First-principles data

monoclinic BaFeP<sub>2</sub>O<sub>8</sub> [C2/m] was studied in Boltzmann equation in r2SCAN+U (remark: without scattering by electrons or spins; metallic, and in good metals electrons carry most of the heat; the lattice part leaves out scattering by electrons, so may be too high), where its ratio of the largest to the smallest principal lattice thermal conductivity at 300 K in r2SCAN with a Hubbard U correction equals 1.75, its r2SCAN+U phonon thermal conductivity at 300 K in the direction of poorest heat conduction equals 1.31 W/(m K) and its directionally averaged κ<sub>L</sub> at 300 K (BTE, r2SCAN+U) equals 1.74 W/(m K). rhombohedral ZrMnO<sub>3</sub> [R3c] was studied in Boltzmann equation in r2SCAN+U (remark: without scattering by spins), where its ratio of the largest to the smallest principal lattice thermal conductivity at 300 K in r2SCAN with a Hubbard U correction equals 1.1, its r2SCAN+U phonon thermal conductivity at 300 K in the direction of poorest heat conduction equals 6.93 W/(m K) and its directionally averaged κ<sub>L</sub> at 300 K (BTE, r2SCAN+U) equals 7.17 W/(m K). Within Boltzmann equation in r2SCAN+U, triclinic V<sub>5</sub>MgO<sub>12</sub> [P1] (remark: without scattering by spins) is found to have a ratio of the largest to the smallest principal lattice thermal conductivity at 300 K in r2SCAN with a Hubbard U correction of 1.51, a r2SCAN+U phonon thermal conductivity at 300 K in the direction of poorest heat conduction of 1.83 W/(m K) and a directionally averaged κ<sub>L</sub> at 300 K (BTE, r2SCAN+U) of 2.20 W/(m K). La2Ni2O5 [C2/c] was studied in Boltzmann equation in r2SCAN+U (remark: without scattering by spins), where its ratio of the largest to the smallest principal lattice thermal conductivity at 300 K in r2SCAN with a Hubbard U correction equals 1.39, its r2SCAN+U phonon thermal conductivity at 300 K in the direction of poorest heat conduction equals 2.44 W/(m K) and its directionally averaged κ<sub>L</sub> at 300 K (BTE, r2SCAN+U) equals 2.94 W/(m K). triclinic In<sub>2</sub>MnF<sub>6</sub> [P-1] was studied in Boltzmann equation in r2SCAN+U (remark: without scattering by spins), where its ratio of the largest to the smallest principal lattice thermal conductivity at 300 K in r2SCAN with a Hubbard U correction equals 1.6, its r2SCAN+U phonon thermal conductivity at 300 K in the direction of poorest heat conduction equals 1.34 W/(m K) and its directionally averaged κ<sub>L</sub> at 300 K (BTE, r2SCAN+U) equals 1.78 W/(m K). monoclinic V<sub>6</sub>CdCu<sub>9</sub>K<sub>2</sub>O<sub>26</sub> [Pm] was studied in Boltzmann equation in r2SCAN+U (remark: without scattering by spins), where its ratio of the largest to the smallest principal lattice thermal conductivity at 300 K in r2SCAN with a Hubbard U correction equals 2.31, its r2SCAN+U phonon thermal conductivity at 300 K in the direction of poorest heat conduction equals 0.60 W/(m K) and its directionally averaged κ<sub>L</sub> at 300 K (BTE, r2SCAN+U) equals 1.03 W/(m K). Within Boltzmann equation in r2SCAN+U, monoclinic WCuO<sub>3</sub>F<sub>2</sub> [P2<sub>1</sub>/m] (remark: without scattering by spins) is found to have a ratio of the largest to the smallest principal lattice thermal conductivity at 300 K in r2SCAN with a Hubbard U correction of 1.99, a r2SCAN+U phonon thermal conductivity at 300 K in the direction of poorest heat conduction of 2.23 W/(m K) and a directionally averaged κ<sub>L</sub> at 300 K (BTE, r2SCAN+U) of 3.14 W/(m K). Within Boltzmann equation in r2SCAN+U, tetragonal manganese(II,III) oxide [I4<sub>1</sub>/amd] (remark: without scattering by spins) is found to have a ratio of the largest to the smallest principal lattice thermal conductivity at 300 K in r2SCAN with a Hubbard U correction of 1.86, a r2SCAN+U phonon thermal conductivity at 300 K in the direction of poorest heat conduction of 8.44 W/(m K) and a directionally averaged κ<sub>L</sub> at 300 K (BTE, r2SCAN+U) of 13.27 W/(m K). As measured, it has a thermal conductivity of 7.23 W/(m K) (ceramic, 310.9 K, bulk density 4.21 g/cm3). Within Boltzmann equation in r2SCAN+U, rhombohedral copper germanate [R-3] (remark: without scattering by spins) is found to have a ratio of the largest to the smallest principal lattice thermal conductivity at 300 K in r2SCAN with a Hubbard U correction of 1.25, a r2SCAN+U phonon thermal conductivity at 300 K in the direction of poorest heat conduction of 3.04 W/(m K) and a directionally averaged κ<sub>L</sub> at 300 K (BTE, r2SCAN+U) of 3.30 W/(m K). manganese titanate-I was studied in Boltzmann equation in r2SCAN+U (remark: without scattering by spins), where its ratio of the largest to the smallest principal lattice thermal conductivity at 300 K in r2SCAN with a Hubbard U correction equals 1.2, its r2SCAN+U phonon thermal conductivity at 300 K in the direction of poorest heat conduction equals 7.23 W/(m K) and its directionally averaged κ<sub>L</sub> at 300 K (BTE, r2SCAN+U) equals 8.19 W/(m K). Within Boltzmann equation in r2SCAN+U, monoclinic VSiO<sub>3</sub> [C2/c] (remark: without scattering by spins) is found to have a ratio of the largest to the smallest principal lattice thermal conductivity at 300 K in r2SCAN with a Hubbard U correction of 1.55, a r2SCAN+U phonon thermal conductivity at 300 K in the direction of poorest heat conduction of 16.81 W/(m K) and a directionally averaged κ<sub>L</sub> at 300 K (BTE, r2SCAN+U) of 20.00 W/(m K). monoclinic Mo<sub>2</sub>Ca<sub>3</sub>O<sub>7</sub> [Cc] was studied in Boltzmann equation in r2SCAN+U (remark: without scattering by spins), where its ratio of the largest to the smallest principal lattice thermal conductivity at 300 K in r2SCAN with a Hubbard U correction equals 1.3, its r2SCAN+U phonon thermal conductivity at 300 K in the direction of poorest heat conduction equals 4.29 W/(m K) and its directionally averaged κ<sub>L</sub> at 300 K (BTE, r2SCAN+U) equals 4.97 W/(m K). Within Boltzmann equation in r2SCAN+U, triclinic Cu<sub>5</sub>O<sub>10</sub>As<sub>2</sub> [P-1] (remark: without scattering by spins) is found to have a ratio of the largest to the smallest principal lattice thermal conductivity at 300 K in r2SCAN with a Hubbard U correction of 2.7, a r2SCAN+U phonon thermal conductivity at 300 K in the direction of poorest heat conduction of 1.53 W/(m K) and a directionally averaged κ<sub>L</sub> at 300 K (BTE, r2SCAN+U) of 2.77 W/(m K). monoclinic NiTeO<sub>4</sub> [P2<sub>1</sub>/c] was studied in Boltzmann equation in r2SCAN+U (remark: without scattering by spins), where its ratio of the largest to the smallest principal lattice thermal conductivity at 300 K in r2SCAN with a Hubbard U correction equals 1.63, its r2SCAN+U phonon thermal conductivity at 300 K in the direction of poorest heat conduction equals 15.82 W/(m K) and its directionally averaged κ<sub>L</sub> at 300 K (BTE, r2SCAN+U) equals 19.51 W/(m K). orthorhombic FeMnO<sub>3</sub> [Ibca] was studied in Boltzmann equation in r2SCAN+U (remark: without scattering by spins), where its ratio of the largest to the smallest principal lattice thermal conductivity at 300 K in r2SCAN with a Hubbard U correction equals 1.13, its r2SCAN+U phonon thermal conductivity at 300 K in the direction of poorest heat conduction equals 7.94 W/(m K) and its directionally averaged κ<sub>L</sub> at 300 K (BTE, r2SCAN+U) equals 8.54 W/(m K).